Simulation summary

## 4H-carborundum (space group P6₃mc), Cᵢ–Oᵢ center, 4H polytype, charge +2, on the C site with 4 Si at 1.88 to 1.90 Å, atom: C with 2 C at 1.39 to 1.43 Å and 1 Si at 1.75 Å, part of the defect
HSE06 ΔSCF on r²SCAN geometries results
remark: such values missed their lab check
C 1s XPS chemical shift vs. the mean of all carbon sites in the defect-free crystal: 2.54 eV

## Ru(CH3NC(CH3)NCH2)(Me-amd) adsorbed on Ru(0001), Me-amd: N,N'-dimethylacetamidinate
optB88-vdW//rev-vdW-DF2 results
remark: the same calculation in rev-vdW-DF2 missed its lab check
formation energy referenced to solid Ru and gas-phase CH₄, NH₃ and H₂: 6.58 eV

## Ti at the Σ5 symmetric tilt grain boundary on the (310) plane with [001] tilt axis in fcc Cu, solute on the Cu site 2.7 Å away from the interface plane, boundary area of 0.81 nm² per solute atom
r2SCAN results
remark: this method missed its lab check
energy change on moving the solute from a substitutional site in bulk Cu to the segregation site: -0.16 eV

## hydrogen interstitial defect in a-Ga-Zn-O, Ga/Zn = 5/1, average of all samples
HSE06 + transition-state theory with r²SCAN prefactors results
remark: a learned potential made the glass; the activation energy is too high, to judge by measurements
log10 of the defect diffusion coefficient in cm²/s at 100 °C, with the Fermi level at the CBM and trapping at charge -1: -19.5
log10 of the defect diffusion coefficient in cm²/s at 200 °C, with the Fermi level at the CBM and trapping at charge -1: -15.6
log10 of the defect diffusion coefficient in cm²/s at 300 °C, with the Fermi level at the CBM and trapping at charge -1: -13.1
log10 of the defect diffusion coefficient in cm²/s at 400 °C, with the Fermi level at the CBM and trapping at charge -1: -11.3

## amorphous InGaZnO4, O atom (neighbours In at 2.10 Å (which has 5 O), In at 2.22 Å (6 O), In at 2.24 Å (5 O), In at 2.39 Å (6 O)), defect-free, quenched sample 2
HSE06 ΔSCF on r²SCAN geometries results
remark: not checked against measurements; a learned potential made the glass
O 1s BE shift vs. mean O BE of the defect-free film: 0.24 eV

## (11-20) twin boundary in WC-type TaN
RPBE results
remark: not checked against measurements
grain boundary energy: 0.740 J/m^2

## bare W(110), N atom (in C8H23N4Zr; bonded to 2 C and Zr, and to 2 W of the surface) of reacted Zr(NMe2)4 (split into C8H23N4Zr (on W) and H (on W)), coverage 0.88 per nm²
r²SCAN+rVV10 results
remark: other products may be lower
minimum N–C bond length: 1.47 Å
largest bonded N–C distance: 1.49 Å
r(N-Zr): 2.50 Å
shortest N–W bond length to the surface: 2.24 Å
longest N–W bond length to the surface: 2.31 Å
vertical distance above the highest heavy atom of the adsorbate-free surface: 1.9 Å

## gas-phase dissociative electron attachment e⁻ + CuCp → Cu⁻ + Cp
PBE0-D3(BJ)//ωB97X-D3(BJ) results
remark: not checked against measurements
0 K thermochemical threshold energy: 1.05 eV

## layered hexagonal (held flat) Al0.67Sc0.33N with Y on 8.33% of the cation sites, clamped to the wurtzite phase's (0001) plane at +3% biaxial strain, one quasi-random Al28Sc16Y4N48 cell
r²SCAN+rVV10 results
volume per cation: 22.58 Å3
c/a axial ratio: 1.296
σ∥ (mean in-plane stress, tensile positive): -7.1 GPa

## alpha-quartz silicon(IV) oxide, Os_Si defect, net magnetization 0 μB (q = 0), 1 μB (q = -1), metastable geometry for q = -1
HISS results
remark: the spin is unsure; a lower electronic state was found; such values missed their lab check
vertical photoluminescence energy for electron capture at charge 0: 1.40 eV
E_abs for electron photoemission to the conduction band from q = -1 (vertical): 5.14 eV
photon energy of vertical emission on hole capture at charge -1, if radiative: 3.84 eV
vertical photoionisation energy for hole release from charge state 0: 7.57 eV

## Σ83 (735)[11-2] symmetric tilt grain boundary in fluorite CoSi2
r2SCAN results
remark: may include another fault beside the boundary; a lower structure may exist; may depend on the cell's size
radius of the largest sphere that contains no nucleus: 2.34 Å

## diamond cubic Si (space group Fd-3m), Ge on Si's site, in its lowest form at each charge
DD-r²SCAN results
relaxation volume in charge state 0: 2.1 Å3
biaxial strain coefficient of the formation energy, (001) plane, tensile strain positive, charge state q = 0: -17 meV/%
strain coefficient of the formation energy for uniaxial stress along [110], tension positive, charge state q = 0: -8 meV/%